Simulation summary

[ωB97X-D3(BJ)] gaseous CF3CF2CHF2⁺, doublet, cation of: 1,1,1,2,2,3,3-heptafluoropropane: maximum Hirshfeld spin population on a single F atom = 0.10, Hirshfeld spin population on the CH group = 0.28, lowest Hirshfeld spin population on one C atom that bears no H = 0.04, highest Hirshfeld spin population on one C atom that bears no H = 0.27
[r²SCAN+rVV10] otherwise clean silicon (001) surface with 2×1 periodicity and a single carbon atom immediately below the reaction site, reaction H* + H* → H2(g) (recombinative desorption) at the two atoms of one dimer (Si-H and Si-H), 2.36 nm² cell: ZPE correction to the barrier = -0.10 eV, ZPE(separated products) − ZPE(initial state) = -0.17 eV
[r2SCAN] InGaZnO4 (space group P2/m, no. 10), technetium at the gallium position, with its cations ordered, net spin 3 μB at charge +1 and 4 μB at charge 0 (remark: one charge would lose its carrier to a band; such barriers missed their lab check, and real ones can be far lower): classical electron-capture energy barrier from the crossing of the configuration-coordinate curves, initial charge +1 = 0.36 eV, height of the crossing point above the initial-state minimum in the configuration coordinate diagram, hole capture at q = 0 = 0.13 eV
[r²SCAN+rVV10] free-standing (100)-cut membrane of rutile-structured SnO2 (P42/mnm) comprising 6 cationic layers, 2×1 cell, with 2 × (O replaced by NH) on each face per 30 Å² cell (remark: the same calculation in HSE06 missed its lab check; sensitive to the arrangement of H; the k-mesh can miss a band edge): IP (bulk VBM, higher-vacuum-level side) = 7.21 eV, IP (bulk VBM, lower-vacuum-level side) = 6.16 eV
[PBE0-D3(BJ)//ωB97X-D3(BJ)] gaseous SnH2(PH3), name: dihydrido(phosphine)tin (remark: not checked against measurements): vertical ionization energy = 7.94 eV, adiabatic IE = 7.42 eV, adiabatic electron affinity for forming the anion as weakly bound fragments = 0.66 eV, vertical electron detachment energy of the weakly bound anionic fragment complex = 1.35 eV
[HSE06-D3(BJ)//r²SCAN+rVV10] amorphous TiO2 with 4.1 OH per nm², reaction O-[C5H13O2Si]* + MoCl5 → O-MoCl4* + [C5H13O2Si]Cl* at a full inhibitor layer of trimethoxy(propyl)silane (bound by Si(nPr)(OMe)3 + H* → SiC5H13O2* + CH4O; 2.0 per nm²), less one molecule per cell,, 1.46 nm² cell (remark: not checked against measurements; from a constrained structure, not a true saddle; one patch of a glass that a learned potential made; the true top may be higher): ΔE_TS (vs. separated reactants) = -0.43 eV, E_a from the adsorbed state = 1.16 eV
[r²SCAN+rVV10] clean platinum (111) surface, reaction Hf(NMe2)4 → Hf(NMe2)3* + NMe2* (Hf(NMe2)4 = tetrakis(dimethylamido)hafnium) at a full inhibitor layer of 3-hexyne (bound by hexyne → C6H9* + ½ H2; 3.0 per nm²), less one molecule per cell,, 1.67 nm² cell (remark: an unconfirmed saddle): reacting Hf-N distance at the transition state = 2.89 angstrom, reacting Hf-Pt distance at the transition state = 2.73 angstrom, reacting N-Pt distance at the transition state = 2.48 angstrom
[B2GP-PLYP-D3(BJ)//ωB97X-D3(BJ)] gas-phase dissociation SiMe3F → SiMe2F + CH3 (remark: not checked against measurements): ΔE_diss(0 K) = 3.95 eV
[r²SCAN+rVV10] H2 adsorption on chlorinated monoclinic HfO2(-111) bearing 2.3 μ1-Cl and 6.9 μ2-Cl per nm², coverage 0.76 per nm², intact (remark: not checked against measurements): E_ads (negative for stable adsorption) = -0.06 eV
[r²SCAN ΔSCF on r²SCAN+rVV10 geometries] hydroxylated α-cristobalite SiO2(101) (single silanols, 4.9 OH/nm²), N atom (in C6H16MoN3; bonded to C and Mo) of the adsorbed product of the step O-Mo(NtBu)2(NMe2)* → O-Mo(NtBu)(NMe2)(NH)* + Me2C=CH2 (earlier: Mo(NtBu)2(NMe2)2 binds at O-H and loses NMe2 as HNMe2), coverage 0.61 per nm² (remark: not checked against measurements; the product may have lower forms): core-level N 1s binding-energy shift (relative to N bonded to C and Mo in gaseous Mo(NtBu)2(NMe2)2) = 1.13 eV, initial-state part of the N 1s shift (relative to N bonded to C and Mo in gaseous Mo(NtBu)2(NMe2)2) = 1.42 eV, final-state (screening) part of the N 1s shift (relative to N bonded to C and Mo in gaseous Mo(NtBu)2(NMe2)2) = -0.29 eV
[r²SCAN with HSE06 band edges] zinc-blende Ge0.5Si0.5, carbon at the germanium position, with the pure elements as reservoirs (remark: not checked against measurements): formation energy ΔE_f with the Fermi level at the center of the bandgap = 1.75 eV, energetically most favorable charge state, Fermi level halfway between VBM and CBM = 0.00 e
[scalar-relativistic ωB97M-V] neon–indium neutral-atom pair in isolation, lowest electronic state found, relative to the separate atoms (remark: not checked against measurements): pair potential V(r) at r = 1.1 Å = 56.30 eV, pair potential V(r) at r = 1.2 Å = 35.59 eV, pair potential V(r) at r = 1.3 Å = 22.63 eV, pair potential V(r) at r = 1.4 Å = 14.55 eV, pair potential V(r) at r = 1.5 Å = 9.477 eV, pair potential V(r) at r = 1.6 Å = 6.268 eV
[r2SCAN] TiAl3 (space group I4/mmm, no. 139), interstitial fluorine, most stable site, F next to 2 Al and 1 Ti: minimum F-Al distance = 1.81 angstrom, minimum F-Ti distance = 2.07 angstrom, distance between the F atom and the closest Al site of the perfect lattice = 1.47 angstrom
[RPBE//r²SCAN+rVV10] reconstructed, F-bearing fluorinated monoclinic ZrO2(-111) surface with 6.0 HF adsorbed per nm², removal of one surface atom as H2O(g), 1.33 nm² cell (remark: not checked against measurements; a rebuilt layer, which a real surface needn't reach; an upper bound): energy required for removal at the least strongly held site found, any ligands being taken from the surface = 0.93 eV
[PBEsol ΔSCF on r²SCAN+rVV10 geometries] GaAs(110) (clean surface), O atom (bonded to 3 Ga of the surface) of reacted O3 (split into O2 (on As and Ga) and O (on Ga)), coverage 0.74 per nm² (remark: not checked against measurements; other products may be lower): O 1s XPS chemical shift referenced to the O-bonded O atom of gas-phase O3 = -6.27 eV
[r2SCAN] •Si≡O_3 centre near the polar-face 4H-SiC/SiO2 interface, 4.6 Å into the amorphous SiO2 from interface 1, the Si face, (0001), of 4H-SiC against SiO2, total charge 0, reaction: Si• + HCl → Si-Cl + H (remark: one path at one site in one model; only H's modes are counted, with one too many at the saddle; not checked against measurements): zero-point energy correction to the forward activation energy, with hydrogen = -0.090 eV, change in forward barrier height due to zero-point energy, deuterated = -0.064 eV, ΔZPE‡_rev (H) = 0.041 eV, ZPE correction to the reverse activation energy (D) = 0.029 eV, ZPE correction to the reaction energy (H) = -0.132 eV, difference in zero-point energy between products and reactants, with deuterium = -0.093 eV